{"compound": "InAgMgSe3", "space_group": "Cm", "system": "(010) slab, 6.4 Å thin film", "method": "optB88-vdW", "remark": "doubtful: it includes the strain energy of another functional's geometry", "surface energy [J/m²]": 0.51}
{"compound": "MgCaSrAsSb", "space_group": "Cmc21", "system": "(100) slab, 6.7 Å thin film", "method": "PBEsol", "electron affinity [eV]": 3.48}
{"compound": "ZnCa2NAs", "space_group": "P4/mmm", "method": "r²SCAN", "energy of formation [eV per atom]": -0.96}
{"compound": "SnZr3O8", "space_group": "Immm", "method": "GW (G₀W₀@r²SCAN)", "calculated band gap [eV]": 4.39}